Simulation summary

Crystal & Symmetry & System & Method & Remark & Result & experiment \\
\hline
Ga3NAs2 & P3m1 & (11-20) surface, 7.4 Å film & LDA & - & ionisation energy 5.34 eV & - \\
ordered Ga$_{0.4}$Al$_{0.6}$As & Imm2, #44 & - & PBEsol & - & average volume per atom 22.8 Å³ per atom & - \\
CuZnO2 & P3m1 & Y substituting for Cu, 11.1% Y & PBE & - & lattice parameter a 3.281 angstrom; c-axis length 5.379 angstrom; average of the 4 shortest interatomic distances from the doping site 2.200 angstrom; relative change in volume per atom 3.592 % & - \\
Hg2SeTe & P3m1 & (11-20) surface, 6.7 Å film & PBEsol & - & average nearest-neighbor distance 2.648 angstrom; distance between the top and bottom atomic planes of the slab 4.969 angstrom; separation of the closest pair of atoms 2.585 angstrom & - \\
TiSiCO$_{6}$ & P2, #3 & - & PBE & - & CBM effective mass 2.61 m_0 & - \\
AuLi$_{2}$Ge & F$\bar{4}$3m, #216 & point defect Pd$_\text{Au}$, 1 out of 8 & r2SCAN & - & lattice parameter a 6.151 angstrom; average of the 8 shortest interatomic distances from the doping site 2.620 angstrom; relative change in volume per atom -0.966 % & - \\
HfSSe & P2$_{1}$/m, #11 & freestanding sheet, 2 monolayers & WC & - & theoretical VBM–CBM gap 0.64 eV & - \\
Sn2SeTe & C2/m & - & HSE06 & doubtful: the step to a band edge, which was taken from another method's bands, may not hold here & theoretical VBM–CBM gap 0.00 eV & - \\
ordered Ge$_{0.5}$Si$_{0.5}$O$_{2}$ & C2/m, #12 & - & PBE+D3 & doubtful: it includes the strain energy of another functional's geometry & formation enthalpy -2.09 eV atom⁻¹ & - \\
TaSi$_{3}$C$_{2}$Ge$_{2}$ & Pm, #6 & point defect Cu$_\text{i}^{0}$, 32-atom cell, chemical potentials of the pure elements & r2SCAN & doubtful: it includes the strain energy of another functional's geometry & defect formation energy -0.11 eV & - \\
α-MgCl$_{2}$ & R$\bar{3}$m, #166 & freestanding sheet, number of layers: 1 & PBE+D3(BJ) & - & conduction band minimum below the vacuum level 2.17 eV & - \\
ordered In$_{0.75}$Ga$_{0.25}$N & P3m1, #156 & point defect V$_\text{In}^{0}$ (site 2 of 3), 32-atom cell, chemical potentials of the pure elements & PBE & - & defect formation energy 5.77 eV & - \\
W$_{2}$TaN$_{3}$ & R32, #155 & - & PBEsol & - & density ρ 15.91 g cm⁻³; average nearest-neighbor distance 2.192 angstrom; lattice parameter a 4.982 angstrom; c-axis length 8.601 angstrom; avg. distance from W to its 6 NNs 2.193 angstrom; avg. distance from Ta to its 6 NNs 2.195 angstrom & - \\
NiPt$_{2}$Fe(1 1 0) slab & P4/mmm, #123 & thickness t = 3.8 Å & LDA & - & magnetization M 1.22 μ_B/atom & - \\
SnPb3O4 & I4mm & sheet, 1 layer & rev-vdW-DF2 & doubtful & ionisation energy 5.15 eV & - \\
PbBa(1 0 0) slab & Cmcm, #63 & thickness t = 5.3 Å & PBEsol & - & theoretical VBM–CBM gap 0.00 eV & - \\
eta-Sn$_{4}$Au(0 0 1) slab & Ccce, #68 & thickness t = 9.8 Å & PBEsol & - & density of states within about 0.2 eV of the Fermi energy 0.463 states/eV per atom & - \\
hexagonal close-packed Re(11$\bar{2}$0) slab & - & thickness t = 9.7 Å & PBE & - & vacuum work function 4.39 eV & work function 5.08 eV (single crystal, (11-20) face, clean surface, field emission) \\
hcp Zr & - & point defect Zr$_\text{i}^{0}$, periodic cell with 36 atoms & PBE & - & largest displacement of a host atom 0.424 angstrom & - \\
CrNaSe$_{2}$ & - & (11$\bar{2}$0) thin film, ~8 Å thick, indexed on the ordered crystal's axes & PBE & - & ionisation energy 4.16 eV & - \\
rock-salt KCl & Fm-3m & (110) surface, 11.0 Å film & HSE06@PBE & - & conduction band minimum below the vacuum level 1.19 eV & KCl (Fm-3m): electron affinity 0.413 eV \\
Ge3Si3N8 & P-6 & Ga substituting for Si, 1 in 6 & LDA & doubtful & total spin moment per cell 0.477 μB; largest single-site spin moment (m$_{max}$) 0.152 μB & - \\
GaAlAs2 & Cm & neutral Al-on-Ga antisite (site 1 of 2), 32-atom cell, from the pure elements & r2SCAN & - & defect formation energy -0.37 eV & - \\
InGaSbAs & P3m1 & (11-20) surface, 8.7 Å film & SCAN & doubtful: it includes the strain energy of another functional's geometry & E$_{surf}$ 0.48 J m-2 & - \\